Calculated properties

According to MACE-MPA-0 (machine-learned potential), HgZn₃SSe₃ in P3m1 has a VRH shear modulus G of 20.29 GPa, an E_VRH of 54.02 GPa, a C11 of 78.59 GPa, a C12 of 40.08 GPa, a C13 of 34.42 GPa and a C33 of 108.1 GPa.